Ba4Sb3 (I-43d, #220), neutral interstitial Sb, 28-atom cell, Ba-rich
functional: rSCAN
remark: doubtful: it includes the strain energy of another functional's geometry
ΔEf: 2.82 eV

Hf4C3S (R-3m, #166), neutral antisite C on the S sublattice, 32-atom cell, from the pure elements
functional: optPBE-vdW
remark: doubtful: it includes the strain energy of another functional's geometry
ΔEf: 1.98 eV

GaCu3Ca2 (P63/mmc, #194), neutral antisite Ca on the Ga sublattice, 36-atom cell, from the pure elements
functional: BEEF-vdW
remark: doubtful: it includes the strain energy of another functional's geometry
ΔEf: 2.79 eV

WTa2Zr2C5 (C2/m, #12), neutral Zr vacancy, 30-atom cell, from the pure elements
functional: r2SCAN+SOC
remark: doubtful: it includes the strain energy of another functional's geometry
ΔEf: 5.43 eV

Ti2ZrSiO8 (Cmmm, #65), neutral antisite Si on the Zr sublattice, 48-atom cell, from the pure elements
functional: HSE06
remark: doubtful: it includes the strain energy of another functional's geometry
ΔEf: 3.21 eV

AlAgGeS4 (I-4, #82), neutral S vacancy, 35-atom cell, from the pure elements
functional: LDA
ΔEf: 2.46 eV

ZrHfY2N4 (P2/m, #10), neutral antisite Zr on the Hf sublattice, 32-atom cell, from the pure elements
functional: r2SCAN+SOC
remark: doubtful: it includes the strain energy of another functional's geometry
ΔEf: -0.03 eV

TiLaGe3 (P63/mmc, #194), neutral B interstitial, 30-atom cell, from the pure elements
functional: r²SCAN
ΔEf: 2.71 eV

InGa5N5Sb (P3m1), neutral F interstitial, 36-atom cell, from the pure elements
functional: SOGGA
remark: doubtful: it includes the strain energy of another functional's geometry
ΔEf: -3.65 eV

LuSb2O4Cl (P4/mmm, #123), neutral Cl vacancy, 32-atom cell, from the pure elements
functional: r2SCAN+D3(BJ)
ΔEf: 3.30 eV

TiZr3SeTe7 (P3m1, #156), neutral Te vacancy (site 4 of 7), 36-atom cell, from the pure elements
functional: LDA
remark: doubtful: it includes the strain energy of another functional's geometry
ΔEf: 2.64 eV

Cd2BeMgTe4 (Cm, #8), neutral Be vacancy, 48-atom cell, from the pure elements
functional: r2SCAN+D3(BJ)-ATM+SOC
remark: doubtful: it includes the strain energy of another functional's geometry
ΔEf: 1.89 eV

IrNb2HfO8 (Cmmm, #65), neutral interstitial O, 24-atom cell, from the pure elements
functional: OFR2
remark: doubtful: it includes the strain energy of another functional's geometry
ΔEf: -0.38 eV

BiSn2Sb3Te8 (Cm, #8), neutral Te vacancy (site 6 of 8), 42-atom cell, from the pure elements
functional: LDA
remark: doubtful: it includes the strain energy of another functional's geometry
ΔEf: 1.69 eV

LiK2Sb (Cmcm, #63), neutral interstitial Li, 32-atom cell, from the pure elements
functional: HSE06
remark: doubtful: it includes the strain energy of another functional's geometry
ΔEf: 1.06 eV

SnGa3Zn4La2 (P-4m2, #115), neutral Zn vacancy (site 3 of 3), 30-atom cell, from the pure elements
functional: HSE06
remark: doubtful: it includes the strain energy of another functional's geometry
ΔEf: 0.37 eV

Cs2TeCl4Br2 (I4/mmm), neutral Br vacancy, 36-atom cell, from the pure elements
functional: LDA
remark: doubtful: it includes the strain energy of another functional's geometry
ΔEf: 2.02 eV

In4Pd3Pt (R-3m, #166), neutral H interstitial, 32-atom cell, from the pure elements
functional: PET-MAD-S 1.6 (machine-learned potential)
ΔEf: 0.74 eV

Cu7P (Fm-3m, #225), neutral H interstitial, 32-atom cell, Cu-rich
functional: PBEsol+D3(BJ)
remark: doubtful: it includes the strain energy of another functional's geometry
ΔEf: 0.31 eV

ZrKF5 (Immm, #71), neutral O interstitial, 28-atom cell, from the pure elements
functional: HSE06
ΔEf: 2.54 eV

Ag2LiSbS4 (I-4, #82), neutral antisite Ag on the Sb sublattice, 32-atom cell, from the pure elements
functional: r²SCAN
ΔEf: 3.47 eV

Ga7Ag (Fm-3m, #225), neutral H interstitial, 32-atom cell, Ag-rich
functional: PET-OMat-S (machine-learned potential)
ΔEf: 0.69 eV

PtCaP (P-3m1, #164), neutral P vacancy, 54-atom cell, from the pure elements
functional: r²SCAN
remark: doubtful
ΔEf: 3.16 eV

Ga2In5P4As3 (Cm, #8), neutral In vacancy (site 2 of 5), 42-atom cell, from the pure elements
functional: PBEsol+D3(BJ)
remark: doubtful: it includes the strain energy of another functional's geometry
ΔEf: 3.56 eV